First-principles data

Q: What does r2SCAN give for Pd2Al in C2/m, no. 12?
A: The density is 9.195 g/cm³, the average nearest-neighbour interatomic distance is 2.586 Å, the a-axis length is 8.233 Å, the unit-cell edge length b is 3.928 Å, the c is 5.446 Å and the cell angle beta (conventional cell) is 100.3 °.
In experiments on Pd2Al (Pnma), the density is 9.339 g/cm³ (X-ray).

Q: What does PET-MAD-S 1.6 (machine-learned potential) give for HfPt3Zn2 in P4/mmm (remark: doubtful: it relaxed to a cell whose proportions differ from the given one's by over 8%)?
A: The E_form is -0.80 eV atom⁻¹.